First-principles data

Task: estimate the DFT (LDA) result for CsKNa₂TeSe (Pm) (remark: doubtful: it includes the strain energy of another functional's geometry).
Answer: ΔH_mix relative to CsKNa₂Te₂ (P21/m) and CsKNa₂Se₂ (P21/m) 8.938 meV per atom